{"formula": "ordered PbHf₀.₅Ti₀.₅O₃", "sg": "P4mm", "xc": "DFT (PBEsol)", "D_calc [g/cc]": 9.215, "mean nearest-neighbor separation [Å]": 2.045, "a-axis length [Å]": 5.630, "cell parameter along the c axis [Å]": 4.188, "average nearest-neighbor distance at the 6-coordinate Hf site [Å]": 2.075}